MACE-MPA-0 (machine-learned potential) run on MnCdTe₂ (P3̄m1), (112̄0) facet, 4.1 Å thin film finished: specific surface energy = 0.0 J m⁻²
GGA-PBEsol run on InGaN2 (Pmn21), (100) surface, 10.2 Å film (remark: doubtful: it includes the strain energy of another functional's geometry) finished: specific surface energy = 1.5 J m⁻²
PET-OMat-S (machine-learned potential) run on cooperite (platinous sulfide), (101) facet, 12.1 Å thin film finished: specific surface energy = 0.8 J m⁻²
MACE-MPA-0 (machine-learned potential) run on monoclinic cobalt diantimonide, (001) facet, 11.5 Å thin film (remark: doubtful) finished: specific surface energy = 0.8 J m⁻²
GGA-PBEsol run on CuPt-ordered Ga2PAs (R3m), (11-20) surface, 7.8 Å film finished: specific surface energy = 0.8 J m⁻²
r²SCAN run on monoclinic cobalt monogermanide (C2/m), (100) facet, 11.4 Å thin film finished: specific surface energy = 1.8 J m⁻²
LDA run on Zn₂SrN₂ (P3̄m1), (112̄0) facet, 3.6 Å thin film (remark: doubtful: it includes the strain energy of another functional's geometry) finished: specific surface energy = 1.2 J m⁻²
GGA-PBEsol run on CoPtSi2 (Pmc21), (010) surface, 17.7 Å film finished: specific surface energy = 2.3 J m⁻²
r²SCAN run on Li2HCl (R-3m), (11-20) surface, 15.0 Å film finished: specific surface energy = 0.3 J m⁻²
GGA-PBEsol run on baddeleyite-type hafnium dioxide, (010) facet, 5.2 Å thin film finished: specific surface energy = 2.7 J m⁻²
GGA-PBEsol run on CdSr (Pm3̄m), (110) facet, 8.4 Å thin film finished: specific surface energy = 0.6 J m⁻²
PET-OMAD-S (machine-learned potential) run on alpha-stannous sulfide (Pnma), (010) facet, 8.1 Å thin film finished: specific surface energy = 0.4 J m⁻²
WC run on TiAg (P4/nmm), (110) surface, 6.0 Å film (remark: doubtful: it includes the strain energy of another functional's geometry) finished: specific surface energy = 2.0 J m⁻²
MACE-MPA-0 (machine-learned potential) run on ordered ZnS₀.₅Se₀.₅ (R3m), (112̄0) facet, 5.8 Å thin film finished: specific surface energy = 0.4 J m⁻²
GGA-PBEsol run on Ni₂ThP₂ (P4/nmm), (100) facet, 8.1 Å thin film finished: specific surface energy = 1.4 J m⁻²
PET-OMat-S (machine-learned potential) run on Fe₂GdSb₂ (I4/mmm), (101) facet, 7.5 Å thin film finished: specific surface energy = 0.6 J m⁻²
GGA-PBEsol run on TaVC₂ (R3̄m), (101̄0) facet, 3.5 Å thin film finished: specific surface energy = 3.0 J m⁻²
GGA-PBEsol run on FeLiP (P4/nmm), (100) facet, 7.3 Å thin film (remark: doubtful) finished: specific surface energy = 1.9 J m⁻²
GGA-PBEsol run on L10 titanium monoaluminide, (110) facet, 6.0 Å thin film finished: specific surface energy = 1.9 J m⁻²
MACE-MPA-0 (machine-learned potential) run on CuAgLa (P6̄m2), (112̄0) facet, 9.2 Å thin film finished: specific surface energy = 0.8 J m⁻²
LDA run on dicobalt boride (I4/mcm), (101) facet, 7.9 Å thin film (remark: doubtful: it includes the strain energy of another functional's geometry) finished: specific surface energy = 3.4 J m⁻²
GGA-PBEsol run on Ti2Sn (P63/mmc), (11-20) surface, 9.4 Å film finished: specific surface energy = 1.5 J m⁻²
r²SCAN run on FeCoNi2 (Pmmm), (110) surface, 8.0 Å film (remark: doubtful: it includes the strain energy of another functional's geometry) finished: specific surface energy = 2.3 J m⁻²
PET-OMAD-S (machine-learned potential) run on ordered Ga₀.₇₅Al₀.₂₅Sb (P3m1), (112̄0) facet, 10.8 Å thin film finished: specific surface energy = 0.5 J m⁻²
GGA-PBEsol run on rutile WO2 (P42/mnm), (001) surface, 4.0 Å film finished: specific surface energy = 2.0 J m⁻²
revPBE run on MoHfN₂ (P6̄m2), (112̄0) facet, 8.8 Å thin film (remark: doubtful: it includes the strain energy of another functional's geometry) finished: specific surface energy = 2.0 J m⁻²
GGA-PBE run on clinosafflorite (cobalt diarsenide), (001) facet, 5.3 Å thin film (remark: doubtful: it includes the strain energy of another functional's geometry) finished: specific surface energy = 1.0 J m⁻²
GGA-PBE run on Co2P (Pnma), (001) surface, 6.5 Å film (remark: doubtful: it includes the strain energy of another functional's geometry) finished: specific surface energy = 1.9 J m⁻²
MACE-MPA-0 (machine-learned potential) run on delafossite CoPdO₂, (112̄0) facet, 5.6 Å thin film finished: specific surface energy = 0.9 J m⁻²
PBE+D4 run on AlGa₂Sb₃ (I4̄m2), (100) facet, 4.4 Å thin film (remark: doubtful: it includes the strain energy of another functional's geometry) finished: specific surface energy = 0.6 J m⁻²
PET-OMat-S (machine-learned potential) run on rhombohedral tetraaluminium tricarbide (R3̄m), (112̄0) facet, 8.3 Å thin film finished: specific surface energy = 1.9 J m⁻²
PW91 run on Si₃C (Pmn2₁), (100) facet, 10.0 Å thin film (remark: doubtful: it includes the strain energy of another functional's geometry) finished: specific surface energy = 1.1 J m⁻²